[rev-vdW-DF2//r2SCAN+rVV10] clean ruthenium (0001) surface, reaction Ru(tmm)(CO)3 → C7H5O3Ru* + H* (by C-H scission; Ru(tmm)(CO)3 = tricarbonyl(trimethylenemethane)ruthenium) at a full inhibitor layer of pentanenitrile (bound by BuCN → C5H8N* + ½ H2; 2.5 per nm²), 1.57 nm² cell (remark: not checked against measurements): transition-state energy (relative to the separated reactants) = 0.60 eV, activation barrier (from the adsorbed state) = 1.21 eV, shift of the transition-state energy by the inhibitor (inhibited less uninhibited surface, each at its best site) = 3.64 eV, reaction energy (from the separated reactants to the adsorbed products) = 0.22 eV
[r2SCAN+rVV10] bare (10-10) face of AlN, C atom (bonded to 2 O, and to N of the surface) of intact adsorbed CO2, coverage 1.08 per nm²: shortest bond length C-O = 1.27 Å, longest bond length C-O = 1.30 Å, bond length C-N (to the surface) = 1.38 Å, height above the adsorbate-free surface's top heavy atom = 1.1 Å
[r2SCAN meta-GGA] Sn_Ga with added H near the a-Al2O3/a-InGaZnO4 interface, 2.5 Å into the amorphous InGaZnO4 from interface 1 (remark: one site in one model; this method missed its lab check): O-H bond length (charge state +2) = 0.976 Å, harmonic O-H stretch wavenumber (charge state +2) = 3508 cm-1, anharmonic O-H stretch wavenumber (charge state +2) = 3266 cm-1, harmonic O-D stretch wavenumber (charge state +2) = 2554 cm-1, anharmonic O-D stretch wavenumber (charge state +2) = 2426 cm-1
[HSE06-D3(BJ)//r2SCAN+rVV10] α-cristobalite SiO2(101) with 4.9 single silanols per nm², etch step (*O)3Si(OCH3) + HF(g) + H2O(g) → (*O)3SiF + CH3OH(g) + H2O(g) (HF replacing OCH3, with H2O as the proton's relay), 1.63 nm² cell (remark: r2SCAN+rVV10 missed its lab check on barriers): activation barrier (from the adsorbed state) = 1.37 eV, transition-state energy (relative to the separated reactants) = 0.00 eV, reverse barrier (from the adsorbed products) = 1.17 eV, overall barrier (largest rise from any state to a later one, desorption included) = 1.37 eV